| Crystal | Space group | Case | Functional | Remark | Largest atomic magnetic moment calculated with the PBEsol functional [μB] |
|---|---|---|---|---|---|
| tetragonal Ca11La3Sm2O14 | P4mm, #99 | compare: mixture | PBEsol | 4f moments left out | 0.00 |